r2SCAN+rVV10 predicts that the 197Au Mössbauer spectrum of Tl2AuAsSe4 (space group C2) has an Au Mössbauer ΔE_Q of -3.67 mm/s, a principal component of the electric field gradient at the gold site of -34.5 ×10²¹ V/m² and an electric field gradient asymmetry η at the gold nucleus of 0.12.

r2SCAN meta-GGA predicts that the 193Ir Mössbauer spectrum of SrIr2GeSi (space group I4mm) has an Ir Mössbauer ΔE_Q of -0.81 mm/s, a principal component of the electric field gradient at the iridium site of -5.07 ×10²¹ V/m² and an electric field gradient asymmetry η at the iridium nucleus of 0.46.

r2SCAN meta-GGA gives the 197Au Mössbauer spectrum of PtAg4Au (space group C2/m) an Au Mössbauer ΔE_Q of -1.42 mm/s, a principal component of the electric field gradient at the gold site of -13.4 ×10²¹ V/m² and an electric field gradient asymmetry η at the gold nucleus of 0.13.

r2SCAN meta-GGA predicts that the 197Au Mössbauer spectrum of LaPtAuSn2 (space group P2_1/m) has an Au Mössbauer ΔE_Q of -1.41 mm/s, a principal component of the electric field gradient at the gold site of -13.3 ×10²¹ V/m² and an electric field gradient asymmetry η at the gold nucleus of 0.11.

r2SCAN+rVV10 predicts that the 197Au Mössbauer spectrum of TlFe2AuI8 (space group C2/m) has an Au Mössbauer ΔE_Q of -1.48 mm/s, a principal component of the electric field gradient at the gold site of -13.4 ×10²¹ V/m² and an electric field gradient asymmetry η at the gold nucleus of 0.46.

r2SCAN meta-GGA gives the 193Ir Mössbauer spectrum of full-Heusler Ir2MnAl an Ir Mössbauer ΔE_Q of 0.23 mm/s, a principal component of the electric field gradient at the iridium site of 1.52 ×10²¹ V/m² and an electric field gradient asymmetry η at the iridium nucleus of 0.00.

r2SCAN meta-GGA gives the 193Ir Mössbauer spectrum of Ca4IrPd (space group C2/c) an Ir Mössbauer ΔE_Q of -4.99 mm/s, a principal component of the electric field gradient at the iridium site of -32.1 ×10²¹ V/m² and an electric field gradient asymmetry η at the iridium nucleus of 0.23.

r2SCAN+rVV10 gives the 197Au Mössbauer spectrum of Fr4AuI3 (space group Cmmm) an Au Mössbauer ΔE_Q of -0.06 mm/s, a principal component of the electric field gradient at the gold site of -0.55 ×10²¹ V/m² and an electric field gradient asymmetry η at the gold nucleus of 0.86.

r2SCAN+rVV10 predicts that the 193Ir Mössbauer spectrum of BaIr4Bi12 (space group Im-3) has an Ir Mössbauer ΔE_Q of 0.10 mm/s.

r2SCAN meta-GGA gives the 193Ir Mössbauer spectrum of Zr3Rh2Ir (space group Cmmm) an Ir Mössbauer ΔE_Q of -0.20 mm/s, a principal component of the electric field gradient at the iridium site of -1.20 ×10²¹ V/m² and an electric field gradient asymmetry η at the iridium nucleus of 0.80.

r2SCAN meta-GGA predicts that the 197Au Mössbauer spectrum of La2PtAu (space group Pmc21) has an Au Mössbauer ΔE_Q of 1.75 mm/s, a principal component of the electric field gradient at the gold site of 15.1 ×10²¹ V/m² and an electric field gradient asymmetry η at the gold nucleus of 0.77.

r2SCAN meta-GGA gives the 193Ir Mössbauer spectrum of TiIr4Al3 (space group I4/mmm) an Ir Mössbauer ΔE_Q of 1.80 mm/s, a principal component of the electric field gradient at the iridium site of 11.6 ×10²¹ V/m² and an electric field gradient asymmetry η at the iridium nucleus of 0.19.